1. orthorhombic Mn3B4 (Immm, no. 71): v2-sregTM near-Fermi-level density of states (DOS, window half-width ≈ 0.2 eV) 0.422 states/eV per atom, degree of spin polarisation around EF 4.04 %, largest local magnetic moment (spin contribution) 2.173 μ_B [experiment: ordered moment 0.44 μB (powder, for Mn, Mn at 4(g) site, neutron diffraction)]